Task: estimate the HSE06 hybrid DFT result for orthorhombic In2Pt3Sb [Cmcm] (remark: doubtful: it includes the strain energy of another functional's geometry).
Answer: formation enthalpy -0.68 eV atom⁻¹

Task: estimate the r2SCAN+SOC result for Cs2TcBr4I2 [I4/mmm] (remark: doubtful: it includes the strain energy of another functional's geometry).
Answer: formation enthalpy -1.21 eV atom⁻¹

Q: What does MACE-MPA-0 (machine-learned potential) give for rhombohedral Pd4Mo [R-3m]?
A: The formation enthalpy is -0.04 eV atom⁻¹.

Q: What does r2SCAN meta-GGA give for Y3Fe4B4C3 [I4/mmm] (remark: doubtful: it includes the strain energy of another functional's geometry)?
A: The formation enthalpy is -0.40 eV atom⁻¹.

Q: What does DFT-LDA give for orthorhombic Sn2Cu [Pnma]?
A: The formation enthalpy is 0.07 eV atom⁻¹.

Task: estimate the vdW-DF2 result for monoclinic Zn3Hg2Se3Te2 [Cm].
Answer: formation enthalpy -0.37 eV atom⁻¹

Q: What does r2SCAN meta-GGA give for tetragonal Cu8Se [I4/mmm]?
A: The formation enthalpy is 0.05 eV atom⁻¹.

Q: What does DFT-LDA give for tetragonal PdCsC2N2Br [I4/mmm] (remark: doubtful: it includes the strain energy of another functional's geometry)?
A: The formation enthalpy is -0.29 eV atom⁻¹.